First-principles data

formula; system; method; remark; result
p(2×1)-O/Mo(110) (0.5 ML, threefold hollow); "Cl atom (in BCl2; bonded to B) of reacted BCl3 (split into BCl2 (on Mo and O) and Cl (on Mo)), adsorbed at an areal density of 0.89/nm²"; r²SCAN+rVV10; other products may be lower; "internuclear distance of the chlorine-boron bond 1.73 Å; z − z(top heavy atom of the adsorbate-free surface) 3.2 Å"
fully oxygen-covered TiN(111), with the O adatoms extending the N sublattice and a third of them carrying H; "Cl atom (bonded to B; accepting an H bond from O; one of 3 alike) of intact adsorbed BCl3, adsorbed at an areal density of 1.08/nm²"; r²SCAN+rVV10; an idealized termination; "internuclear distance of the chlorine-boron bond 1.88 Å; acceptor···H separation in the H bond accepted from O–H 1.98 Å; z − z(top heavy atom of the adsorbate-free surface) 2.4 Å"
uncovered (111) face of iridium; Cl atom (bonded to B) of intact adsorbed BCl3, adsorbed at an areal density of 0.98/nm²; r²SCAN+rVV10; at best metastable, as a reacted form is lower; "internuclear distance of the chlorine-boron bond 1.78 Å; z − z(top heavy atom of the adsorbate-free surface) 3.4 Å"
pristine C54 TiSi2(001); "Cl atom (bonded to B, and to Ti of the surface; one of 3 alike) of intact adsorbed BCl3, adsorbed at an areal density of 0.64/nm²"; r²SCAN+rVV10; "the thin slab distorts; the surface is metastable, as it has a lower form"; "internuclear distance of the chlorine-boron bond 1.91 Å; Cl–Ti bond length to the surface 2.62 Å; z − z(top heavy atom of the adsorbate-free surface) 2.5 Å"
uncovered (0001) face of ruthenium; "Cl atom (in BCl2; bonded to B, and to Ru of the surface; one of 2 alike) of the adsorbed product of the step BCl3 → BCl2* + Cl*, adsorbed at an areal density of 0.99/nm²"; r²SCAN+rVV10; the product may have lower forms; "internuclear distance of the chlorine-boron bond 1.89 Å; Cl–Ru bond length to the surface 2.49 Å; z − z(top heavy atom of the adsorbate-free surface) 2.5 Å"
bare (0001)-oriented β-Si3N4 surface; "Cl atom (bonded to B, and to Si of the surface; one of 3 alike) of intact adsorbed BCl3, adsorbed at an areal density of 0.67/nm²"; r²SCAN+rVV10; "the surface is metastable, as it has a lower form; at best metastable, as a reacted form is lower"; "internuclear distance of the chlorine-boron bond 1.89 Å; Cl–Si bond length to the surface 2.37 Å; z − z(top heavy atom of the adsorbate-free surface) 1.9 Å"
clean RuAl(110); "Cl atom (bonded to B, and to Ru of the surface; one of 2 alike) of intact adsorbed BCl3, adsorbed at an areal density of 1.00/nm²"; r²SCAN+rVV10; at best metastable, as a reacted form is lower; "internuclear distance of the chlorine-boron bond 1.75 Å; Cl–Ru bond length to the surface 2.55 Å; z − z(top heavy atom of the adsorbate-free surface) 2.6 Å"
SiO2(101) (α-cristobalite, single SiOH: 4.9 nm⁻²); "Cl atom (in BClHO; bonded to B) of the adsorbed product of the step O-BCl2* + H2O → O-BCl(OH)* + HCl (earlier: BCl3 binds at O-H and loses Cl as HCl), adsorbed at an areal density of 0.61/nm²"; r²SCAN+rVV10; the product may have lower forms; "internuclear distance of the chlorine-boron bond 1.78 Å; z − z(top heavy atom of the adsorbate-free surface) 1.5 Å"